formula  space group  theory  result
Cs$_{2}$ZrSe$_{3}$  Cmcm  r2SCAN  V/N 38.0 Å³ per atom
MgAl$_{2}$GeN$_{4}$  I$\bar{4}$2m  PET-OMAD-S (machine-learned potential)  G$_{VRH}$ 94.36 GPa; Hill Young's modulus E$_{H}$ 240.0 GPa; elastic constant C$_{11}$ 258.6 GPa; elastic constant C$_{12}$ 124.1 GPa; elastic constant C$_{13}$ 145.8 GPa; elastic constant C$_{33}$ 229.6 GPa